{"compound": "RuIrO4 (ruthenium iridium oxide)", "space_group": "Pmn21", "system": "-1.2% biaxial strain parallel to (001)", "method": "r2SCAN meta-GGA", "longest distance from O to its first shell of neighbours [Å]": 1.992, "strain normal to the (001) plane [%]": 1.765}
{"compound": "MgO10 (magnesium oxide)", "space_group": "P4/mmm", "method": "r2SCAN+D3(BJ)", "formation energy [eV/atom]": -0.04}
{"compound": "HfSn4Se10", "space_group": "P-3m1", "system": "-1.5% biaxial strain in the (0001) plane", "method": "SevenNet-l3i5+D3(BJ) (machine-learned potential)", "energy relative to the unstrained cell [meV/atom]": 4.029, "mean in-plane stress, positive in tension [GPa]": -1.717}
{"compound": "CuInSe2 (copper indium selenide)", "space_group": "R-3m", "method": "SevenNet-l3i5 (machine-learned potential)", "formation energy [eV/atom]": -0.27, "lab value": "CuInSe2 (I-42d): formation enthalpy = -200 kJ/mol, or -0.52 eV/atom"}